Calculated properties

| Compound | Symmetry | System | Method | Remark | Formation energy E_f [eV] |
|---|---|---|---|---|---|
| Ca2IrSn8 | P4/mmm | neutral Sn vacancy (site 2 of 3), 33-atom cell, from the pure elements | hybrid DFT (HSE06) | doubtful: it includes the strain energy of another functional's geometry | 0.67 |
| Mg3HgZn2Te6 | P3m1 | neutral Mg-on-Te antisite (site 4 of 6), 36-atom cell, from the pure elements | DFT-LDA | doubtful | 4.68 |
| Mg₄La₂IrCu | Amm2 | neutral interstitial O atom (Oᵢ), 24-atom cell, from the pure elements | DFT (r2SCAN) | - | -5.01 |
| GaGeSb | P3̄m1 | neutral Sb-site vacancy (V_Sb), 24-atom cell, from the pure elements | SevenNet-l3i5 (machine-learned potential) | doubtful | 1.72 |
| ordered MoS₀.₅Se₁.₅ | Pmm2 | neutral S-site vacancy (V_S), 48-atom cell, from the pure elements | hybrid DFT (HSE06) | doubtful: it includes the strain energy of another functional's geometry | 3.18 |
| Ta₂NbW₅ | Pmm2 | neutral W on the Nb site (W_Nb), 32-atom cell, from the pure elements | r²SCAN+SOC | doubtful: it includes the strain energy of another functional's geometry | 0.05 |
| Ba2AgZn3 | Fmmm | neutral Zn interstitial, 24-atom cell, from the pure elements | WC | doubtful: it includes the strain energy of another functional's geometry | 1.23 |
| Ni₉InSn₂ | P4/mmm | neutral Sn-site vacancy (V_Sn), 48-atom cell, from the pure elements | PET-OMat-S (machine-learned potential) | - | 3.24 |
| MgZn₅S₃Te₃ | P3m1 | neutral Te-site vacancy (V_Te) (site 2 of 3), 36-atom cell, from the pure elements | DFT (PBEsol) | - | 2.60 |
| MgSc₄Ir₂Cu | R3̄m | neutral Cu-site vacancy (V_Cu), 32-atom cell, from the pure elements | hybrid DFT (HSE06) | doubtful: it includes the strain energy of another functional's geometry | 0.56 |
| Zr₂VNi₃ | R3̄m | neutral Ni on the vanadium site (Ni_V), 24-atom cell, from the pure elements | DFT-LDA | doubtful: it includes the strain energy of another functional's geometry | -0.65 |
| TaPt2SSe5 | P3m1 | neutral Pt vacancy (next to 3 S and 3 Se), 36-atom cell, from the pure elements | rev-vdW-DF2 | doubtful: it includes the strain energy of another functional's geometry | 3.27 |
| Hf₃S₂SeTe₃ | P31m | neutral Se on the Te site (Se_Te), 27-atom cell, from the pure elements | rev-vdW-DF2 | doubtful: it includes the strain energy of another functional's geometry | -0.80 |
| TiNiCu₄Al₂ | Pmmm | neutral Ni on the Ti site (Ni_Ti), 32-atom cell, from the pure elements | DFT (PBEsol) | - | 0.11 |
| Ga6PSb5 | P3m1 | neutral Ga vacancy (site 4 of 6), 36-atom cell, from the pure elements | SevenNet-0 (machine-learned potential) | - | 1.20 |
| TaNb₂ | Cmmm | neutral interstitial H atom (Hᵢ), 24-atom cell, Ta-rich | r²SCAN+SOC | doubtful: it includes the strain energy of another functional's geometry | -0.50 |
| BaYB₁₂ | P4/mmm | neutral B-site vacancy (V_B) (site 1 of 3), 28-atom cell, from the pure elements | SevenNet-l3i5 (machine-learned potential) | - | 2.28 |
| Hf₃S₄Te₂ | P3̄m1 | neutral Te on the Hf site (Te_Hf) (3-fold site), 36-atom cell, from the pure elements | DFT-LDA | doubtful: it includes the strain energy of another functional's geometry | 3.99 |
| Nb₂Mn₃Ir | P6₃/mmc | neutral Ir on the Mn site (Ir_Mn), 36-atom cell, from the pure elements | DFT (PBEsol) | doubtful: the cells may be in different spin or electronic states, so their differences needn't come from the stated change | -0.25 |
| ordered Ga₀.₃₇₅Al₀.₆₂₅P | R3m | neutral Ga-site vacancy (V_Ga) (site 1 of 3), 48-atom cell, from the pure elements | optB88-vdW | doubtful: it includes the strain energy of another functional's geometry | 4.27 |
| Zr₅NbCN₅ | P4/mmm | neutral Zr-site vacancy (V_Zr) (next to 1 C and 5 N), 48-atom cell, from the pure elements | r²SCAN+D3(BJ) | - | 4.32 |
| La2Fe2GeSi | P4mm | neutral Fe-on-Ge antisite, 24-atom cell, from the pure elements | DFT (r2SCAN) | doubtful: the cells may be in different spin or electronic states, so their differences needn't come from the stated change | 0.78 |
| Co₂AlGe₂ | P3̄m1 | neutral interstitial N atom (Nᵢ), 30-atom cell, from the pure elements | DFT (PBEsol) | - | 1.50 |
| CsMg₃CdAs₃ | Pmm2 | neutral Cs-site vacancy (V_Cs), 32-atom cell, from the pure elements | r²SCAN+SOC | doubtful: it includes the strain energy of another functional's geometry | 3.20 |
| TaAu5 | P4/mmm | neutral Au vacancy (site 3 of 3), 24-atom cell, Au-rich | DFT-LDA | doubtful: it includes the strain energy of another functional's geometry | 2.22 |
| Ti₄Ru₂NiAl₉ | P4mm | neutral Ru-site vacancy (V_Ru) (site 1 of 2), 32-atom cell, from the pure elements | DFT (r2SCAN) | - | 1.84 |
| Pt3Cu | Cmmm | neutral Cu vacancy, 32-atom cell, Pt-rich | DFT (r2SCAN) | - | 0.51 |
| Ti₅Pt₃ | P4̄m2 | neutral Ti-site vacancy (V_Ti) (6-fold site), 32-atom cell, Pt-rich | DFT (r2SCAN) | - | 1.64 |
| Ba₂AuSb | P4/mmm | neutral Au-site vacancy (V_Au), 32-atom cell, from the pure elements | PET-OMat-S (machine-learned potential) | - | 0.83 |
| MgScGa | P31m | neutral Ga-site vacancy (V_Ga) (next to 6 Mg and 3 Sc), 27-atom cell, from the pure elements | MACE-MPA-0 (machine-learned potential) | - | 1.60 |
| Ta3W2 | I4/mmm | neutral H interstitial, 25-atom cell, W-rich | LAK | doubtful: it includes the strain energy of another functional's geometry | -0.27 |
| Sc4SbTe3 | I4/mmm | neutral Te vacancy (site 1 of 2), 32-atom cell, from the pure elements | hybrid DFT (HSE06) | doubtful: it includes the strain energy of another functional's geometry | 3.59 |